DFT results

[DFT-r2SCAN] Rb2CaWO2(PO4)2 (C2, #5): density = 4.04 g/cm³, energy above competing phases = 5 meV/atom, cohesive energy = 5.55 eV/atom
[DFT-r2SCAN] ThB2O5 (C2/c, #15): density = 5.45 g/cm³, energy above competing phases = 8 meV/atom, cohesive energy = 7.24 eV/atom; vs lab value: ThB2O5 (monoclinic, C2/m): density = 5.53 g/cm³
[DFT-r2SCAN] Ti6PtSb (Pm-3, #200): density = 7.52 g/cm³, energy above competing phases = 5 meV/atom, cohesive energy = 5.11 eV/atom, states at Fermi level = 0.74 per eV per atom
[DFT-r2SCAN] RbTaO3 (rubidium tantalate) (R3m, #160): density = 7.88 g/cm³, cohesive energy = 6.25 eV/atom
[DFT-r2SCAN] Sr4As2O (I4/mmm, #139): density = 4.46 g/cm³, energy above competing phases = -41 meV/atom, cohesive energy = 4.10 eV/atom
[r2SCAN+D4] Sc2TeI2 (R-3m, #166): density = 5.09 g/cm³, energy above competing phases = 13 meV/atom, states at Fermi level = 0.52 per eV per atom
[r2SCAN+rVV10] Ag2HgSiS4 (Pmn2_1, #31): density = 5.40 g/cm³, energy above competing phases = -6 meV/atom, cohesive energy = 3.44 eV/atom
[DFT-r2SCAN] BaPdAs (P-6m2, #187): density = 6.73 g/cm³, energy above competing phases = -43 meV/atom, cohesive energy = 4.07 eV/atom, states at Fermi level = 0.48 per eV per atom
[DFT-r2SCAN] γ-Ti3O5 (C2/c): density = 4.35 g/cm³, energy above competing phases = 7 meV/atom, states at Fermi level = 0.47 per eV per atom; vs lab value: density = 4.35 g/cm³ (γ, monoclinic, X-ray density)
[DFT-r2SCAN] Al3Si (Pm-3m, #221): density = 2.95 g/cm³, energy above competing phases = 155 meV/atom, cohesive energy = 3.71 eV/atom, states at Fermi level = 0.36 per eV per atom
[r2SCAN+rVV10] HfGeO4 (I41/a): density = 8.50 g/cm³, energy above competing phases = -21 meV/atom, cohesive energy = 6.59 eV/atom
[DFT-r2SCAN] Pt8Si2P (C2/m, #12): density = 16.64 g/cm³, energy above competing phases = 113 meV/atom, cohesive energy = 5.75 eV/atom, states at Fermi level = 0.40 per eV per atom
[r2SCAN+rVV10] GeS2 (germanium disulfide) (P4_2/nmc, #137): density = 3.42 g/cm³, energy above competing phases = 26 meV/atom, cohesive energy = 3.78 eV/atom; vs lab value: GeS2 (orthorhombic, Fdd2): density = 2.94 g/cm³ (single crystal); GeS2 (phase not stated): cohesive energy = 3.63 eV per atom (heats of formation)
[r2SCAN+rVV10] CuNbO3 (C2/m, #12): density = 5.12 g/cm³, energy above competing phases = 54 meV/atom, cohesive energy = 6.05 eV/atom
[DFT-r2SCAN] Th (thorium) (Fm-3m, #225): density = 12.00 g/cm³, energy above competing phases = 0 meV/atom, cohesive energy = 5.92 eV/atom, states at Fermi level = 1.16 per eV per atom; vs lab value: density = 11.72 g/cm³ (given as specific gravity), cohesive energy = 598 kJ/mol (0 K)
[DFT-r2SCAN] Mg6Cu16Si7-type Zr6Ni16Ge7: density = 8.56 g/cm³, energy above competing phases = -29 meV/atom, cohesive energy = 5.28 eV/atom, states at Fermi level = 0.58 per eV per atom
[DFT-r2SCAN] Ni9Pt2Sb (P4/mmm, #123): density = 11.89 g/cm³, energy above competing phases = 36 meV/atom, cohesive energy = 4.72 eV/atom, states at Fermi level = 1.12 per eV per atom
[DFT-r2SCAN] CaBe2N2 (I4/mcm): density = 2.73 g/cm³, energy above competing phases = -94 meV/atom, cohesive energy = 5.12 eV/atom
[DFT-r2SCAN] Ba3Sn2 (P4_32_12, #96): density = 5.36 g/cm³, energy above competing phases = -3 meV/atom, cohesive energy = 3.33 eV/atom
[DFT-r2SCAN] HfCuGa (P6_3/mmc, #194): density = 10.80 g/cm³, energy above competing phases = 44 meV/atom, cohesive energy = 4.79 eV/atom, states at Fermi level = 0.62 per eV per atom
[r2SCAN+rVV10] Ba2GaSe4 (P21/c): density = 5.16 g/cm³, energy above competing phases = -7 meV/atom, cohesive energy = 4.30 eV/atom
[r2SCAN+rVV10] AuI3 (gold triiodide) (P2_1/c, #14): density = 6.29 g/cm³, energy above competing phases = 19 meV/atom, cohesive energy = 2.07 eV/atom
[r2SCAN+rVV10] Sc4As3Se (Cmmm): density = 4.95 g/cm³, energy above competing phases = 1 meV/atom, cohesive energy = 5.31 eV/atom, states at Fermi level = 0.23 per eV per atom
[DFT-r2SCAN] NdLuO3 (Pnma): density = 8.52 g/cm³, energy above competing phases = 12 meV/atom
[r2SCAN+rVV10] Cd3ZnSe4 (I-42m): density = 5.57 g/cm³, energy above competing phases = 5 meV/atom, cohesive energy = 2.81 eV/atom
[r2SCAN+rVV10] Hg8Cd15TcSe16S8 (P1): density = 6.20 g/cm³, energy above competing phases = 84 meV/atom, cohesive energy = 2.60 eV/atom, states at Fermi level = 0.00 per eV per atom
[DFT-r2SCAN] Ba3Te4O11 (P-1): density = 5.42 g/cm³, energy above competing phases = -16 meV/atom, cohesive energy = 4.53 eV/atom
[r2SCAN+U] Co2(AsO4)(OH) (cobalt hydroxyarsenate) (Pnnm, #58): density = 4.20 g/cm³, energy above competing phases = -18 meV/atom
[DFT-r2SCAN] Ti4TaC5 (I4/m, #87): density = 6.94 g/cm³, cohesive energy = 7.44 eV/atom, states at Fermi level = 0.20 per eV per atom
[DFT-r2SCAN] Y2CoSn6 (Cmmm, #65): density = 7.25 g/cm³, energy above competing phases = 15 meV/atom, cohesive energy = 4.03 eV/atom, states at Fermi level = 0.40 per eV per atom
[DFT-r2SCAN] SrLa7Cu4Sn4O24 (Pm, #6): density = 7.01 g/cm³, energy above competing phases = 27 meV/atom, cohesive energy = 5.69 eV/atom, states at Fermi level = 0.19 per eV per atom
[DFT-r2SCAN] CuHg2InSe4 (Cm): density = 6.90 g/cm³, energy above competing phases = 24 meV/atom, cohesive energy = 2.55 eV/atom, states at Fermi level = 0.01 per eV per atom